First-principles data

We ran transition-state theory on optB88-vdW//r²SCAN+rVV10 on the reaction C6H6N* + NH3 → aniline + NH2* at a full inhibitor layer of aniline (bound by aniline → C6H6N* + ½ H2; 2.0 per nm²) on clean W(110) (1.48 nm² cell, gas at 10 Pa) (remark: r2SCAN+rVV10 missed its lab check on layers' densities and losses; the reference surface relaxed to a lower form) and found that its Ea,des of the gaseous product at 250 °C (Arrhenius) is 1.44 eV and its log10 of the first-order rate constant for desorption of the gaseous product in s⁻¹ at 250 °C is 6.0.
We ran scalar-relativistic r²SCAN on a pair of neutral Mn and Mo atoms in vacuum (lowest electronic state found) and found that its energy of the highest occupied orbital at an internuclear distance of 0.25 Å is -4.48 eV, its energy of the highest occupied orbital at an internuclear distance of 0.3 Å is -5.79 eV, its energy of the highest occupied orbital at an internuclear distance of 0.35 Å is -6.40 eV, its energy of the highest occupied orbital at an internuclear distance of 0.4 Å is -5.73 eV, its energy of the highest occupied orbital at an internuclear distance of 0.45 Å is -4.49 eV and its energy of the highest occupied orbital at an internuclear distance of 0.5 Å is -2.76 eV.
When a Ga atom (bonded to 4 O; 3.85 Å from the defect) at an O vacancy (charge 0; the missing O was bonded to 2 In and 1 Zn; nearest metals Zn at 1.6 Å, In at 1.9 Å, In at 1.9 Å, Ga at 3.3 Å and Zn at 3.6 Å) in amorphous phase of InGaZnO4 (3 K/ps quench) is calculated with r²SCAN (remark: not checked against measurements; a learned potential made the glass; with the core hole its sign may differ), the ΔEB(Ga 1s, initial state) with respect to the pristine-film Ga average is 0.27 eV and the initial-state ΔBE(Ga 1s) vs. the same atom without the defect is 0.04 eV.
When CH3CCCCH3 adsorbed on the Co/Si termination of CoSi2(110) is calculated with r²SCAN+rVV10//rev-vdW-DF2 (remark: the same calculation in rev-vdW-DF2 missed its lab check), the formation energy referenced to gas-phase CH4 and H2 is 5.41 eV.